DFT results

Calculations on a Si_Al center (site 2 of 3) in orthorhombic MnAl6 (2.78% Si doping) with LDA yield a mean density of states in a window of roughly ±0.4 eV centred on EF of 0.325 states/eV per atom.
Calculations on La2Au3Al4Si2 (space group #65) with OFR2 yield a mean density of states in a window of roughly ±0.4 eV centred on EF of 0.369 states/eV per atom.